* propene adsorbed on bare Cu(111), non-dissociative adsorption, θ = 1.14 nm⁻²: r2SCAN+rVV10 length of the shortest adsorbate-to-surface C-Cu bond 2.23 Å, largest C-C bond length change upon adsorption 0.043 Å
* hydrogen interstitial defect in a-In-Ga-O, In/Ga = 2/1, number of atoms: 180, sample index: 3, Fermi level: CBM, reference: ½H₂: HISS (remark: a learned potential made the glass; the activation energy is too high, to judge by measurements) formation plus migration energy for long-range diffusion, from the lowest-energy site, charge state +1 0.39 eV
* transition state of the gas-phase ligand exchange SiCl(CH3)3 + SiH3N(CH3)2 → SiCl(CH3)2(N(CH3)2) + SiH3CH3, singlet reaction channel: ωB97X-D3(BJ) Si-C distance (forming bond) 2.21 Å, MBO of the forming Si–C bond 0.60
* cubic IrAl (Pm-3m), suspended (100)-oriented film, 3.14 nm in thickness,, 21-atomic-layer slab, Al termination on both surfaces, 300 K, current ∥ [010]: PBEsol on rescaled r2SCAN geometries (remark: not checked against measurements) ballistic conductance per unit width at E − E_F = -0.2 eV 13.4 G₀/nm, ballistic conductance per unit width at E − E_F = -0.1 eV 14.6 G₀/nm, ballistic conductance per unit width at E − E_F = +0.1 eV 18.8 G₀/nm, ballistic conductance per unit width at E − E_F = +0.2 eV 22.5 G₀/nm